DFT results

crystal; system; functional; oxygen-magnesium distance in the transition-state geometry, for the bond that forms [angstrom]; hydrogen-chlorine distance in the transition-state geometry, for the bond that forms [angstrom]; H-O separation at the saddle point (bond broken in the reaction) [angstrom]; r‡(Cl-Mg), shorter of two cleaved bonds [angstrom]; Cl-Mg interatomic distance at the saddle point, longer of two bonds the reaction breaks [angstrom]; lower bound on the imaginary frequency of the transition state [1/cm]
MgCl2(10-14); ligand transfer Cl* + Hdmae → dmae* + HCl (dmae = 2-dimethylaminoethoxide), which hands dmae to a top Mg atom (originally bonded to 5 Cl), 1.56 nm² cell; r2SCAN+rVV10; 2.00; 1.60; 1.13; 3.22; 4.37; 77